Computed values

formula & symmetry & theory & formation energy per atom [eV per atom] \\
\hline
Ba1 Bi1 Cu1 F7 & P-1 & r2SCAN & -2.87 \\